## monoclinic NaTlS3 (sodium thallium sulfide) (Cm)
the Bethe-Salpeter equation for an X-ray absorption spectrum (on r2SCAN's bands) results
remark: at one of S's 2 sites
Bethe–Salpeter S 1s photoabsorption cross section at the lowest-energy peak: 0.31 Mb

## cubic Sb2S3 (Fd-3m)
the Bethe-Salpeter equation for an X-ray absorption spectrum (on r2SCAN's bands) results
Bethe–Salpeter S 1s photoabsorption cross section at the lowest-energy peak: 0.29 Mb

## cubic CdZn3S4 (cadmium zinc sulfide) (P-43m)
the Bethe-Salpeter equation for an X-ray absorption spectrum (on r2SCAN's bands) results
Bethe–Salpeter S 1s photoabsorption cross section at the lowest-energy peak: 0.32 Mb

## BiInS (C2/m)
the Bethe-Salpeter equation for an X-ray absorption spectrum (on r2SCAN's bands) results
Bethe–Salpeter S 1s photoabsorption cross section at the lowest-energy peak: 0.28 Mb

## defect chalcopyrite Ga2ZnS4
the Bethe-Salpeter equation for an X-ray absorption spectrum (on r2SCAN's bands) results
Bethe–Salpeter S 1s photoabsorption cross section at the lowest-energy peak: 0.30 Mb

## S (Pnnm)
the Bethe-Salpeter equation for an X-ray absorption spectrum (on r2SCAN's bands) results
remark: at one of S's 4 sites
Bethe–Salpeter S 1s photoabsorption cross section at the lowest-energy peak: 0.61 Mb

## orthorhombic AgPS (Pnma)
the Bethe-Salpeter equation for an X-ray absorption spectrum (on r2SCAN's bands) results
Bethe–Salpeter S 1s photoabsorption cross section at the lowest-energy peak: 0.26 Mb

## barite (BaSO4)
the Bethe-Salpeter equation for an X-ray absorption spectrum (on r2SCAN's bands) results
Bethe–Salpeter S 1s photoabsorption cross section at the lowest-energy peak: 1.24 Mb